Simulation summary

Task: estimate the DFT-PBEsol result for Zn4MgSSe4 in No. 119 (under uniaxial strain of +2% in the [001] direction) (remark: without LO-TO splitting).
Answer: ω_max(Γ) 342 cm⁻¹

Task: estimate the DFT-r2SCAN result for In3AlP3N in Pmm2 (remark: without LO-TO splitting).
Answer: ω_max(Γ) 488 cm⁻¹

Task: estimate the DFT-HSE06 result for Sc2AsN in No. 123 (remark: without LO-TO splitting).
Answer: ω_max(Γ) 396 cm⁻¹

Task: estimate the DFT-r2SCAN result for Ga2In3Sc3N8 in No. 10 ((010) biaxial strain, ε = +1.2%) (remark: without LO-TO splitting).
Answer: ω_max(Γ) 634 cm⁻¹

Task: estimate the PET-MAD-S 1.6 (machine-learned potential) result for AlTi3C in No. 221 ((001) biaxial strain, ε = +1.2%) (remark: without LO-TO splitting).
Answer: ω_max(Γ) 685 cm⁻¹

Task: estimate the DFT-PBEsol result for NbTaCa4N6 in No. 5 (remark: without LO-TO splitting).
Answer: ω_max(Γ) 760 cm⁻¹

Q: What does PET-OMat-S (machine-learned potential) give for AlGa2Rh3 in No. 123 (remark: without LO-TO splitting)?
A: The ω_max(Γ) is 323 cm⁻¹.

Q: What does DFT-r2SCAN give for Cu2AgAsSe4 in No. 121 (remark: without LO-TO splitting)?
A: The ω_max(Γ) is 239 cm⁻¹.

Q: What does DFT-HSE06 give for NiHf2 in No. 140 (remark: without LO-TO splitting)?
A: The ω_max(Γ) is 208 cm⁻¹.

Task: estimate the DFT-HSE06 result for AlGa2HgBa in No. 119 (lattice parameters set to BaZnGa2Al values) (remark: without LO-TO splitting).
Answer: ω_max(Γ) 244 cm⁻¹

Task: estimate the MACE-MPA-0 (machine-learned potential) result for Zn3CuTe4 in No. 215 (under biaxial strain of +2% in the (110) plane, other dimensions fixed) (remark: without LO-TO splitting).
Answer: ω_max(Γ) 152 cm⁻¹

Q: What does PET-OMat-S (machine-learned potential) give for ordered PbS0.25Se0.75 in No. 166 (remark: without LO-TO splitting)?
A: The ω_max(Γ) is 192 cm⁻¹.